formula  space group  system  theory  remark  result
rhombohedral YOF  R-3m  interstitial Ni  DD-RSH-CAM  a lower state may be missing; a charge may not be stable; a further charge may be stable; this method missed its lab check  lower limit of the stable charge states -2 e
vacancy on the Ga site near the interface of Al₂SiO₅ and GaN (0001)  -  3.5 Å into the GaN from interface 1, the Ga face, (0001), of GaN against Al2SiO5, at a site bonded to 4 N  DFT (r2SCAN)  one site in one model; the defect moves or rebonds away from this site; includes a wider rearrangement of the stack; not converged with the cell's size; the same calculation in HSE06 missed its lab check  effective correlation energy U_eff at charge state +2 0.77 eV; effective correlation energy U_eff at charge state +1 -0.43 eV
In₂O₃ in the amorphous phase  -  O atom (bonded to 4 In; 3.82 Å from the defect) at interstitial H (charge -1; as a hydroxyl; nearest metals In at 2.6 Å, In at 2.7 Å, In at 2.7 Å, In at 2.9 Å and In at 3.5 Å)  LAK on r2SCAN geometries  such values missed their lab check; a learned potential made the glass; it may ionize in a larger cell; metals trap two of the electrons, and in HSE06 such forms are almost never as stable as charge +1; includes a lasting rearrangement of the glass  ¹⁷O C_Q 2.31 MHz
3C-SiC  F-43m  Ag on Si's site, 3C polytype, charge +1, spin 1, about C3v symmetry, nucleus: C with 3 Si at 1.88 Å and 1 Ag at 2.13 Å, 3.45 Å from the atom with the most spin  r2SCAN on HSE06 geometries  -  spin-up minus spin-down electron count in the atom's Voronoi cell 0.000 electrons
substitutional silicon on an tungsten site in a-W₃₉Si₂₃N₃₈  -  mean over sites  PBEsol on r2SCAN geometries  not checked against measurements; a learned potential made the glass  ΔE_sub, reference: bulk Si, bulk W 0.14 eV
freestanding Hf₀.₅Zr₀.₅O₂ membrane with (100) faces and 6 cation layers, derived from the polar oIII polymorph (Pca2_1)  -  polar axis c, Hf and Zr in alternate planes, at +3% biaxial strain, bare  HSE06 on r2SCAN+rVV10 geometries  not checked against measurements; it may have no barrier to the lower form; only metastable  vacuum level offset ΔE_vac (positive polar face minus negative polar face) -0.43 eV
GaP  -  defect pair of sulfur replacing phosphorus and a missing gallium atom, in its lowest form at each charge  hybrid DFT (HSE06)  not checked against measurements  (−/2−) defect level above the top of the valence band 0.85 eV; pressure coefficient of ε(-1/-2) − EV -13 meV/GPa; rate of change with pressure of EC − ET for the (-1/-2) level -7 meV/GPa
(10-14) facet of MgCl₂  -  reaction Mg* + 2 Cl* + CH3SH(g) → Mg vacancy + MgCl(SCH3)(g) + HCl(g) at a top Mg atom (originally bonded to 5 Cl), 1.56 nm² cell  rev-vdW-DF2//r2SCAN+rVV10  r2SCAN+rVV10 missed its lab check on which materials etch  energy change of the overall reaction per etched atom 3.91 eV